Calculated properties

thermal ALD of TiSi2 on Si/Ti-terminated C54-TiSi2(131) (axes a < b < c) from TiI4, then SiCl4, then H2, doses: 10 Pa for 2 s then 100 Pa for 10 s then 100 Pa for 10 s, with 5 s purges by a mean-field microkinetic model on r²SCAN+rVV10//rev-vdW-DF2 (worse than guessing on published processes) (remark: this model missed its lab check; some by-products' volatility is assumed; no growth of TiSi2; that may be false, as this functional puts deposition too far uphill) -> net Si GPC at 100 °C 0.00 atoms/nm², net Ti GPC at 100 °C 0.00 atoms/nm², net Si GPC at 200 °C 0.00 atoms/nm², net Ti GPC at 200 °C 0.00 atoms/nm²
orthorhombic germanium selenide, As dopant on a Ge site, atoms exchanged with reservoirs of the pure elements by hybrid DFT (HSE06) (remark: not checked against measurements) -> E_f(q = +1, EF = E_VBM) 0.12 eV
interstitial O near the SiO2/Al0.25Ga0.75N interfaces on both polar faces, 2.4 Å into the Al0.25Ga0.75N from interface 2, the N face, (000-1), of Al0.25Ga0.75N against SiO2, bonded to 2 Al + 2 Ga at charge +2, bonded to 2 Al + 1 Ga at charge -2 by HISS (remark: one site in one model; includes a wider rearrangement of the stack; the defect moves or rebonds away from this site; the same calculation in HSE06 missed its lab check) -> Et − Ev (+2/0), Al0.25Ga0.75N 1.96 eV
CuAu-I ordered In0.5Ga0.5As, Pd dopant on a Ga site, ordered alloy, lowest-energy configuration for each charge state by DD-r²SCAN (remark: the spin is unsure; not checked against measurements) -> E(0/-) - E_VBM 0.39 eV, pressure coefficient of ε(0/-1) − EV 0 meV/GPa, pressure coefficient of the depth of the (0/-1) charge transition level below the conduction band edge 100 meV/GPa